crystal, space group, theory, excess of the least direct gap over the band gap by HSE06 with spin-orbit coupling [eV], narrowing of HSE06's band gap by spin-orbit coupling [eV]
Cu4TiS4, I-42m, HSE06 with spin-orbit coupling, 0.06, 0.01
Au3Y3Sb4, I-43d, HSE06 with spin-orbit coupling, 0.12, 0.11
HfHgF6, P-31c, HSE06 with spin-orbit coupling, 0.00, 0.18
PtCu3Te2I3, P-3m1, HSE06 with spin-orbit coupling, 0.40, 0.27
beta-Zn2BaAs2, I4/mmm, HSE06 with spin-orbit coupling, 0.47, 0.06
Cs2PtP2, Cmcm, HSE06 with spin-orbit coupling, 0.19, 0.00
BiK3F6, R3, HSE06 with spin-orbit coupling, 0.00, 0.67
Cu2CaS2, P-3m1, HSE06 with spin-orbit coupling, 0.00, 0.01
PbAgSeF, P4/nmm, HSE06 with spin-orbit coupling, 0.38, 0.19
KLiBi2Te4, R-3m, HSE06 with spin-orbit coupling, 0.08, 0.89
GaCu2TlSe4, I-42m, HSE06 with spin-orbit coupling, 0.00, 0.07
Lu6O7S2, P-3m1, HSE06 with spin-orbit coupling, 0.00, 0.07